Calculated properties

r2SCAN gives MgLuNO (P4/mmm) a me* of 0.24 m₀.